DFT results

1. Te6Br2Cl2 (space group P-1): HSE calculated least direct gap 1.37 eV
2. trigonal TlFeSe2O8 (space group P-3): r²SCAN largest atomic moment 3.96 μB, magnetisation 0.00 T, lead of parallel spins over the best other order -3 meV per magnetic atom